Computed values

I-42d CdSnP2(110)/I-42d AgInS2(110) heterojunction by HSE06 (remark: not checked against measurements) → valence band offset (CdSnP2 relative to AgInS2) 0.52 eV, conduction band offset (CdSnP2 relative to AgInS2) 0.26 eV
Pbca ZnSb(001)/6H SiC(10-10) heterojunction by r2SCAN+rVV10 with HSE06 band edges → valence band offset (ZnSb relative to SiC) 1.11 eV, conduction band offset (ZnSb relative to SiC) -1.14 eV